Simulation summary

N on O's site near the interface of amorphous SiO2 on amorphous InGaZnO4 (model 2) (1.5 Å into the amorphous InGaZnO4 from interface 1) was studied in HSE06 (remark: one site in one model; shallow levels aren't counted), where its lowest-formation-energy charge state with the Fermi level at the valence band edge of amorphous InGaZnO4 equals 3 e and its thermodynamically stable charge state for EF at the a-InGaZnO4 CBM equals 0.00 e. Within HISS, oxygen-vacancy–nitrogen complex near the interface of an amorphous Al2O3 film on amorphous InGaZnO4 (depth in a-Al2O3 = 2.0 Å, relative to interface 1) (remark: one site in one model; shallow levels aren't counted; includes a wider rearrangement of the stack) is found to have a lowest-formation-energy charge state with the Fermi level at the valence band edge of amorphous InGaZnO4 of 3 e and a thermodynamically stable charge state for EF at the a-InGaZnO4 CBM of -1 e.